Relaxed structures from a DFT study of ZrSi2 (Cmcm); C49 structure, axes c < a < b, in shear on (010) along [100]

They can include metastable forms, forms that only their symmetry keeps from distorting, and reference structures, such as a clean host or a free molecule. Many lattices were held, and may come from another functional.

The crystal (ZrSi2), relaxed in r2SCAN with its shear strain held at 1.4% and its other strains free:
{"group": "P2_1/m", "cell": {"a": 3.686, "b": 3.666, "c": 7.637, "beta": 103.16}, "sites": [["Si", "2e", 0.0527, 0.25, 0.6031], ["Si", "2e", 0.2488, 0.75, 0.9996], ["Zr", "2e", 0.3937, 0.25, 0.288]]}

The crystal (ZrSi2), relaxed in r2SCAN with its shear strain held at 3.5% and its other strains free:
{"group": "P2_1/m", "cell": {"a": 3.687, "b": 3.665, "c": 7.613, "beta": 102.0}, "sites": [["Si", "2e", 0.0543, 0.25, 0.6031], ["Si", "2e", 0.2473, 0.75, 0.9997], ["Zr", "2e", 0.3933, 0.25, 0.2879]]}

The crystal (ZrSi2), relaxed in r2SCAN with its shear strain held at 7% and its other strains free:
{"group": "P2_1/m", "cell": {"a": 3.688, "b": 3.662, "c": 7.599, "beta": 100.03}, "sites": [["Si", "2e", 0.0572, 0.25, 0.6026], ["Si", "2e", 0.2452, 0.75, 0.0002], ["Zr", "2e", 0.3922, 0.25, 0.2874]]}

The crystal (ZrSi2), relaxed in r2SCAN with its shear strain held at 10.5% and its other strains free:
{"group": "P2_1/m", "cell": {"a": 3.689, "b": 3.657, "c": 7.62, "beta": 98.03}, "sites": [["Si", "2e", 0.2564, 0.25, 0.999], ["Si", "2e", 0.4394, 0.75, 0.3982], ["Zr", "2e", 0.1093, 0.75, 0.7136]]}

The crystal (ZrSi2), relaxed in r2SCAN with its shear strain held at 14% and its other strains free:
{"group": "P2_1/m", "cell": {"a": 3.689, "b": 3.649, "c": 7.677, "beta": 96.01}, "sites": [["Si", "2e", 0.257, 0.25, 0.9978], ["Si", "2e", 0.435, 0.75, 0.3992], ["Zr", "2e", 0.1113, 0.75, 0.7149]]}

The crystal (ZrSi2), relaxed in r2SCAN with its shear strain held at 17.5% and its other strains free:
{"group": "P2_1/m", "cell": {"a": 3.677, "b": 3.639, "c": 7.78, "beta": 93.96}, "sites": [["Si", "2e", 0.0685, 0.25, 0.5991], ["Si", "2e", 0.2468, 0.75, 0.005], ["Zr", "2e", 0.3885, 0.25, 0.2841]]}

The crystal (ZrSi2), relaxed in r2SCAN with its shear strain held at 21% and its other strains free:
{"group": "P2_1/m", "cell": {"a": 3.697, "b": 3.627, "c": 7.831, "beta": 92.1}, "sites": [["Si", "2e", 0.0515, 0.25, 0.5987], ["Si", "2e", 0.2638, 0.75, 0.0143], ["Zr", "2e", 0.4215, 0.25, 0.2913]]}

The crystal (ZrSi2), relaxed in r2SCAN with its shear strain held at 20.12% and its other strains free:
{"group": "P2_1/m", "cell": {"a": 3.686, "b": 3.63, "c": 7.829, "beta": 92.54}, "sites": [["Si", "2e", 0.0586, 0.25, 0.5986], ["Si", "2e", 0.2577, 0.75, 0.0111], ["Zr", "2e", 0.4094, 0.25, 0.2886]]}

The crystal (ZrSi2), relaxed in r2SCAN with its shear strain held at 19.25% and its other strains free:
{"group": "P2_1/m", "cell": {"a": 3.675, "b": 3.634, "c": 7.828, "beta": 92.98}, "sites": [["Si", "2e", 0.2483, 0.25, 0.992], ["Si", "2e", 0.4341, 0.75, 0.4014], ["Zr", "2e", 0.1038, 0.75, 0.7143]]}

The crystal (ZrSi2), relaxed in r2SCAN with its shear strain held at 19.68% and its other strains free:
{"group": "P2_1/m", "cell": {"a": 3.682, "b": 3.632, "c": 7.828, "beta": 92.77}, "sites": [["Si", "2e", 0.062, 0.25, 0.5987], ["Si", "2e", 0.255, 0.75, 0.0096], ["Zr", "2e", 0.4034, 0.25, 0.2874]]}

The crystal (ZrSi2), relaxed in r2SCAN with its shear strain held at 18.55% and its other strains free:
{"group": "P2_1/m", "cell": {"a": 3.677, "b": 3.636, "c": 7.808, "beta": 93.37}, "sites": [["Si", "2e", 0.2502, 0.25, 0.9931], ["Si", "2e", 0.4333, 0.75, 0.4012], ["Zr", "2e", 0.1065, 0.75, 0.7148]]}

The crystal (ZrSi2), relaxed in PBEsol with its shear strain held at 1.4% and its other strains free:
{"group": "P2_1/m", "cell": {"a": 3.675, "b": 3.659, "c": 7.492, "beta": 103.39}, "sites": [["Si", "2e", 0.055, 0.25, 0.1079], ["Si", "2e", 0.2487, 0.75, 0.4997], ["Zr", "2e", 0.3952, 0.25, 0.7904]]}

The crystal (ZrSi2), relaxed in PBEsol with its shear strain held at 3.5% and its other strains free:
{"group": "P2_1/m", "cell": {"a": 3.676, "b": 3.658, "c": 7.466, "beta": 102.24}, "sites": [["Si", "2e", 0.0564, 0.25, 0.6079], ["Si", "2e", 0.247, 0.75, 0.9999], ["Zr", "2e", 0.3952, 0.25, 0.2903]]}

The crystal (ZrSi2), relaxed in PBEsol with its shear strain held at 7% and its other strains free:
{"group": "P2_1/m", "cell": {"a": 3.678, "b": 3.655, "c": 7.446, "beta": 100.28}, "sites": [["Si", "2e", 0.0591, 0.25, 0.6077], ["Si", "2e", 0.2445, 0.75, 0.0004], ["Zr", "2e", 0.3949, 0.25, 0.29]]}

The crystal (ZrSi2), relaxed in PBEsol with its shear strain held at 10.5% and its other strains free:
{"group": "P2_1/m", "cell": {"a": 3.682, "b": 3.649, "c": 7.455, "beta": 98.3}, "sites": [["Si", "2e", 0.062, 0.25, 0.6072], ["Si", "2e", 0.2424, 0.75, 0.0013], ["Zr", "2e", 0.3946, 0.25, 0.2893]]}

The crystal (ZrSi2), relaxed in PBEsol with its shear strain held at 14% and its other strains free:
{"group": "P2_1/m", "cell": {"a": 3.684, "b": 3.64, "c": 7.498, "beta": 96.29}, "sites": [["Si", "2e", 0.0656, 0.25, 0.6066], ["Si", "2e", 0.2421, 0.75, 0.0027], ["Zr", "2e", 0.3947, 0.25, 0.2886]]}

The crystal (ZrSi2), relaxed in PBEsol with its shear strain held at 17.5% and its other strains free:
{"group": "P2_1/m", "cell": {"a": 3.679, "b": 3.63, "c": 7.578, "beta": 94.27}, "sites": [["Si", "2e", 0.0664, 0.25, 0.6052], ["Si", "2e", 0.2454, 0.75, 0.0061], ["Zr", "2e", 0.3987, 0.25, 0.2886]]}

The crystal (ZrSi2), relaxed in PBEsol with its shear strain held at 21% and its other strains free:
{"group": "P2_1/m", "cell": {"a": 3.685, "b": 3.616, "c": 7.666, "beta": 92.33}, "sites": [["Si", "2e", 0.2412, 0.25, 0.4853], ["Si", "2e", 0.4471, 0.75, 0.8965], ["Zr", "2e", 0.0769, 0.75, 0.207]]}

The crystal (ZrSi2), relaxed in PBEsol with its shear strain held at 19.25% and its other strains free:
{"group": "P2_1/m", "cell": {"a": 3.677, "b": 3.624, "c": 7.629, "beta": 93.28}, "sites": [["Si", "2e", 0.0625, 0.25, 0.6042], ["Si", "2e", 0.2505, 0.75, 0.0095], ["Zr", "2e", 0.4072, 0.25, 0.29]]}

The crystal (ZrSi2), relaxed in PBEsol with its shear strain held at 20.12% and its other strains free:
{"group": "P2_1/m", "cell": {"a": 3.678, "b": 3.62, "c": 7.653, "beta": 92.79}, "sites": [["Si", "2e", 0.0589, 0.25, 0.6038], ["Si", "2e", 0.2543, 0.75, 0.0118], ["Zr", "2e", 0.4138, 0.25, 0.2913]]}

The crystal (ZrSi2), relaxed in PBEsol with its shear strain held at 18.52% and its other strains free:
{"group": "P2_1/m", "cell": {"a": 3.681, "b": 3.626, "c": 7.602, "beta": 93.7}, "sites": [["Si", "2e", 0.0645, 0.25, 0.6048], ["Si", "2e", 0.248, 0.75, 0.0078], ["Zr", "2e", 0.4034, 0.25, 0.2895]]}

The crystal (ZrSi2), relaxed in RPBE with its shear strain held at 1.4% and its other strains free:
{"group": "P2_1/m", "cell": {"a": 3.721, "b": 3.695, "c": 7.653, "beta": 103.27}, "sites": [["Si", "2e", 0.054, 0.25, 0.6056], ["Si", "2e", 0.2487, 0.75, 0.9995], ["Zr", "2e", 0.3941, 0.25, 0.2887]]}

The crystal (ZrSi2), relaxed in RPBE with its shear strain held at 3.5% and its other strains free:
{"group": "P2_1/m", "cell": {"a": 3.722, "b": 3.694, "c": 7.627, "beta": 102.11}, "sites": [["Si", "2e", 0.0556, 0.25, 0.6055], ["Si", "2e", 0.247, 0.75, 0.9997], ["Zr", "2e", 0.3938, 0.25, 0.2886]]}

The crystal (ZrSi2), relaxed in RPBE with its shear strain held at 7% and its other strains free:
{"group": "P2_1/m", "cell": {"a": 3.725, "b": 3.691, "c": 7.609, "beta": 100.15}, "sites": [["Si", "2e", 0.0585, 0.25, 0.6052], ["Si", "2e", 0.2446, 0.75, 0.0001], ["Zr", "2e", 0.3932, 0.25, 0.2882]]}

The crystal (ZrSi2), relaxed in RPBE with its shear strain held at 10.5% and its other strains free:
{"group": "P2_1/m", "cell": {"a": 3.729, "b": 3.685, "c": 7.624, "beta": 98.16}, "sites": [["Si", "2e", 0.0618, 0.25, 0.6046], ["Si", "2e", 0.2428, 0.75, 0.0009], ["Zr", "2e", 0.3923, 0.25, 0.2875]]}

The crystal (ZrSi2), relaxed in RPBE with its shear strain held at 14% and its other strains free:
{"group": "P2_1/m", "cell": {"a": 3.73, "b": 3.676, "c": 7.671, "beta": 96.16}, "sites": [["Si", "2e", 0.0656, 0.25, 0.6038], ["Si", "2e", 0.2428, 0.75, 0.0023], ["Zr", "2e", 0.3919, 0.25, 0.2867]]}

The crystal (ZrSi2), relaxed in RPBE with its shear strain held at 21% and its other strains free:
{"group": "P2_1/m", "cell": {"a": 3.737, "b": 3.653, "c": 7.832, "beta": 92.23}, "sites": [["Si", "2e", 0.0513, 0.25, 0.6013], ["Si", "2e", 0.2621, 0.75, 0.0145], ["Zr", "2e", 0.4235, 0.25, 0.2922]]}

The crystal (ZrSi2), relaxed in RPBE with its shear strain held at 19.25% and its other strains free:
{"group": "P2_1/m", "cell": {"a": 3.725, "b": 3.66, "c": 7.804, "beta": 93.15}, "sites": [["Si", "2e", 0.061, 0.25, 0.6016], ["Si", "2e", 0.2537, 0.75, 0.0095], ["Zr", "2e", 0.4071, 0.25, 0.289]]}

The crystal (ZrSi2), relaxed in RPBE with its shear strain held at 17.5% and its other strains free:
{"group": "P2_1/m", "cell": {"a": 3.729, "b": 3.666, "c": 7.748, "beta": 94.16}, "sites": [["Si", "2e", 0.0652, 0.25, 0.6026], ["Si", "2e", 0.2475, 0.75, 0.0059], ["Zr", "2e", 0.398, 0.25, 0.2875]]}
